Simulation summary

With DFT-r2SCAN, we obtain for Zn3Al (space group R-3m, #166) a mass per unit volume of 6.26 g/cc, a decomposition energy ΔE_d (compound minus competing phases) of 26 meV/atom, a cohesive energy E_c of 1.98 eV/atom and a DOS at the Fermi level of 0.26 per eV per atom.
With r²SCAN+U, we obtain for NiMn(TeO3)2 (space group P21/c) a mass per unit volume of 6.20 g/cc and a decomposition energy ΔE_d (compound minus competing phases) of 50 meV/atom.
Calculations on HgH2 (space group Cmc2_1, #36) with r²SCAN+D4 yield a mass per unit volume of 6.90 g/cc and a decomposition energy ΔE_d (compound minus competing phases) of 318 meV/atom.
With DFT-r2SCAN, we obtain for NaCuO (space group I4/mmm) a mass per unit volume of 3.81 g/cc, a decomposition energy ΔE_d (compound minus competing phases) of -65 meV/atom and a cohesive energy E_c of 3.71 eV/atom.
With DFT (LDA), we obtain for MnSb2 (space group Pnnm, #58) a mass per unit volume of 8.44 g/cc and a DOS at the Fermi level of 0.40 per eV per atom.
When CdGeAs2 (I-42d) is measured, the density is 5.6 g/cm³ (chalcopyrite, 298 K, crystalline). With r²SCAN+rVV10, we obtain for chalcopyrite CdGeAs2 a mass per unit volume of 5.58 g/cc, a decomposition energy ΔE_d (compound minus competing phases) of -15 meV/atom and a cohesive energy E_c of 3.01 eV/atom.
With DFT-r2SCAN, we obtain for NaSr2OsTc2O9 (space group C2/m, #12) a mass per unit volume of 6.71 g/cc and a cohesive energy E_c of 5.48 eV/atom.
Calculations on MnRhSb (space group P4/nmm, #129) with DFT-PBE yield a mass per unit volume of 8.74 g/cc, a decomposition energy ΔE_d (compound minus competing phases) of 121 meV/atom, a cohesive energy E_c of 4.30 eV/atom and a DOS at the Fermi level of 0.58 per eV per atom.
Calculations on RaMnO(BO3) (space group Pnma) with r²SCAN+U+rVV10 yield a mass per unit volume of 6.43 g/cc and a decomposition energy ΔE_d (compound minus competing phases) of -22 meV/atom.
With optB86b-vdW, we obtain for HgGaI4 (space group P-1, #2) a mass per unit volume of 5.65 g/cc and a decomposition energy ΔE_d (compound minus competing phases) of -12 meV/atom.
Calculations on Hf3PdAu2Al3 (space group I-4m2, #119) with DFT-r2SCAN yield a mass per unit volume of 10.22 g/cc, a cohesive energy E_c of 5.10 eV/atom and a DOS at the Fermi level of 0.81 per eV per atom.
With DFT-r2SCAN, we obtain for CaCo2Ga3 (space group Cmcm, #63) a mass per unit volume of 6.20 g/cc, a decomposition energy ΔE_d (compound minus competing phases) of 25 meV/atom, a cohesive energy E_c of 3.68 eV/atom and a DOS at the Fermi level of 0.52 per eV per atom.
Calculations on TiTaN (space group P31m, #157) with DFT-r2SCAN yield a mass per unit volume of 10.59 g/cc, a decomposition energy ΔE_d (compound minus competing phases) of 39 meV/atom, a cohesive energy E_c of 7.08 eV/atom and a DOS at the Fermi level of 0.33 per eV per atom.
Calculations on La2Ti3Si2O13 (space group P1, #1) with DFT-r2SCAN yield a mass per unit volume of 4.77 g/cc, a decomposition energy ΔE_d (compound minus competing phases) of 77 meV/atom and a cohesive energy E_c of 6.75 eV/atom.
Calculations on Cs2MnAt4 (space group I-42m, #121) with r²SCAN+rVV10 yield a mass per unit volume of 5.64 g/cc and a decomposition energy ΔE_d (compound minus competing phases) of 47 meV/atom.
As measured, CoI2 (hexagonal, P-3m1) has a density of 5.6 g/cm³ (298 K). Calculations on CoI2 (space group C2, #5) with r²SCAN+U yield a mass per unit volume of 2.54 g/cc.
Calculations on CaCdS2 (space group P4/mmm, #123) with DFT-r2SCAN yield a mass per unit volume of 4.14 g/cc, a decomposition energy ΔE_d (compound minus competing phases) of 65 meV/atom and a cohesive energy E_c of 3.84 eV/atom.
With DFT-r2SCAN, we obtain for CeCdF6 (space group Pmn2_1, #31) a mass per unit volume of 5.96 g/cc, a decomposition energy ΔE_d (compound minus competing phases) of -9 meV/atom and a cohesive energy E_c of 4.72 eV/atom.
Calculations on LiCoCl2 (space group R-3m, #166) with r²SCAN+rVV10 yield a mass per unit volume of 3.58 g/cc, a decomposition energy ΔE_d (compound minus competing phases) of 250 meV/atom and a cohesive energy E_c of 3.52 eV/atom.
Calculations on Hf2WRe3 (space group P6_3/mmc, #194) with DFT-PBE yield a mass per unit volume of 17.23 g/cc, a cohesive energy E_c of 7.79 eV/atom and a DOS at the Fermi level of 0.89 per eV per atom.
Calculations on Hf2AsTe (space group R3m) with DFT-r2SCAN yield a mass per unit volume of 10.66 g/cc, a decomposition energy ΔE_d (compound minus competing phases) of 168 meV/atom, a cohesive energy E_c of 5.31 eV/atom and a DOS at the Fermi level of 0.62 per eV per atom.
When MnO (manganosite, cubic, Fm-3m) is measured, the density is 5.37 g/cm³. When MnO (rock-salt, Fm-3m) is measured, the cohesive energy is 4.75 eV per atom. With DFT-PBE, we obtain for wurtzite MnO (space group P6_3mc, #186) a mass per unit volume of 4.62 g/cc, a decomposition energy ΔE_d (compound minus competing phases) of 38 meV/atom and a cohesive energy E_c of 4.88 eV/atom.
With DFT-PBE, we obtain for La2MgCo6 (space group I41/amd) a mass per unit volume of 7.76 g/cc, a decomposition energy ΔE_d (compound minus competing phases) of 47 meV/atom, a cohesive energy E_c of 4.48 eV/atom and a DOS at the Fermi level of 1.07 per eV per atom.
With DFT-PBE, we obtain for Ti6FeSb2 (space group Fm-3m, #225) a mass per unit volume of 6.08 g/cc, a decomposition energy ΔE_d (compound minus competing phases) of 202 meV/atom, a cohesive energy E_c of 4.88 eV/atom and a DOS at the Fermi level of 0.92 per eV per atom.